First-principles data

With HSE06, we obtain for In5SnSb2AsTe [P1] (remark: doubtful: it includes the strain energy of another functional's geometry) an In5SnSb3Te–In5SnAs3Te mixing energy (P1 endmembers as reference) of 3.262 meV per atom.